First-principles data

Formula & Space group & Case & Theory & Remark & Result \\
\hline
atomic O adsorbed on hydroxylated α-Al2O3(0001), with 15.3 bridging OH per nm² & - & coverage 0.73 per nm² & HSE06-D3//r²SCAN+rVV10 & not checked against measurements & adsorption energy E$_{ads}$ (negative = exothermic) -1.00 eV; E$_{ads}$ (vs. ½ O$_2$) 1.71 eV \\
substrate-free ZrO$_2$ film 6 cation layers thick, cut parallel to the (001) plane of the monoclinic P21/c crystal & - & with 2 × (O replaced by NH) on each face per 27 Å² cell & LDA on r²SCAN+rVV10 geometries & not checked against measurements & specific surface energy (mean of both faces, relative to the crystal and free NH3 and H2O at 0 K) 2.93 J/m2; E$_{form}$ referenced to monoclinic P21/c bulk and free molecular NH$_3$ and H$_2$O at 0 K 818.3 meV per cation; E(products) − E(reactants) per O replaced by NH when the bare slab reacts with NH$_3$ and liberates H$_2$O 0.914 eV \\
HfO2 on Ge(001) & - & O atom (bonded to 2 Hf at 1.94 to 2.00 Å with an angle of 124°; 1.6 Å into the amorphous HfO2 from the interface) in a stack & HSE06 ΔSCF & atoms' shifts narrowly missed their lab check; one small model of the interface & core-level shift (CLS) of O 1s from its mean binding energy at interior sites of the amorphous HfO$_2$ -0.33 eV \\
amorphous Si3N4 with 4.3 NH2 and 4.3 NH per nm², carrying the product of N-H* + Ru(C6H6)(chd) → N-Ru(C6H6)(chd·H)* & - & reaction Ru(C6H6)(chd·H)* + H2 → RuH(C6H6)* + chd·H2, 1.16 nm² cell, gas at 10 Pa & transition-state theory on ωB97M-V//r²SCAN+rVV10 & not checked against measurements; a lower path may exist; a spin crossing wasn't calculated; its edge-sharing tetrahedra may be unusually reactive; one patch of a glass that a learned potential made; other bonds change too; the precursor's own reaction is doubtful; the product can fall back, so it assumes a further step that takes 1 s; the slab has a lower form; with estimated vibrations & log10 of the site-normalised net rate (s⁻¹) at 150 °C, parallel reactions not considered -4.8; log10 of the site-normalised net rate (s⁻¹) at 250 °C, parallel reactions not considered -5.9; log10 of the site-normalised net rate (s⁻¹) at 350 °C, parallel reactions not considered -5.1; log10 of the site-normalised net rate (s⁻¹) at 450 °C, parallel reactions not considered -3.4 \\
pyridine adsorbed on Ge(100)-(2×1), with one H on each dimer atom & - & coverage 0.78 per nm², intact & RPBE-D3//r²SCAN+rVV10 & not checked against measurements & adsorption energy E$_{ads}$ (negative = exothermic) -0.28 eV \\
isolated neutral B–Xe diatomic system & - & lowest electronic state found, classical scattering by the repulsive part of the potential, by centre-of-mass energy & scalar-relativistic MP2 & not checked against measurements & momentum-transfer cross section at 100 eV 3.10 Å² \\
cubic Ta & Im-3m & free-standing [111] nanowire (d = 0.75 nm), 7 atoms per repeat & RPBE on rescaled r²SCAN geometries & functionals differ widely on its moments & Fermi-level DOS per atom 1.69 states/(eV atom) \\
transition state in the aqueous cleavage of the Zr-O bond of Zr(OH)3-OZr(OH)3 (a cluster model of ZrO2) by OH⁻ & - & 3 further explicit waters, etchant at 1 mol/L, hydrolysis; at this point: Zr-O breaks & ωB97M-V/SMD//B3LYP-D4 & - & Zr(central)–O(leaving) Wiberg index 0.07; intrinsic atomic orbital partial charge on the central zirconium atom 1.75 e; intrinsic atomic orbital (IAO) charge of the departing oxygen -0.88 e \\
tetragonal (P42/nmc) ZrO2 with Mg on 3.12% of the cation sites and compensating vacancies on 1.56% of the O sites & - & clamped to the polar phase's (111) plane at 0% biaxial strain, in its own lowest orientation, one quasi-random Zr31MgO63 cell & DFT-LDA & the same calculation in r2SCAN+rVV10 missed its lab check & ΔE vs. polar Pca21 film 0.3 meV per formula unit \\
isolated neutral As–Hf diatomic system & - & lowest electronic state found, the interaction energy over the bare nuclei's repulsion & scalar-relativistic r²SCAN & not checked against measurements & interatomic screening function at 0.35 Å separation 0.0842; interatomic screening function at 0.4 Å separation 0.0651; interatomic screening function at 0.45 Å separation 0.0514; interatomic screening function at 0.5 Å separation 0.0410; interatomic screening function at 0.6 Å separation 0.0262; interatomic screening function at 0.7 Å separation 0.0167 \\
NH$_2$/H-terminated Si(100)-(2×1) (one of each per dimer, all NH$_2$ on the same side of the dimer row) & - & band of the antisymmetric N-H stretch of NH2 bonded to Si (4 modes per cell), 1.2 nm² cell & r²SCAN+rVV10 & - & bond length averaged over the stretching bonds 1.013 angstrom; Cartesian interatomic force constant along the bond 41.3 eV/Å² \\
oxygen interstitial (O_i) in a-InGaZnO$_4$ quenched at a rate of 3 K/ps & - & at a site where it rests at charge 0 as a peroxide ion, with O bonded to Ga at 1.89 Å, In at 2.19 Å, and O bonded to Zn at 1.96 Å, In at 2.25 Å, Ga at 2.33 Å, Fermi level at the conduction band minimum, against ½O2 & r2SCAN meta-GGA & a learned potential made the glass; not checked against measurements, and a related check on crystals missed; one site in one model & formation energy in charge state 0 0.88 eV; formation energy in charge state -2 -1.13 eV \\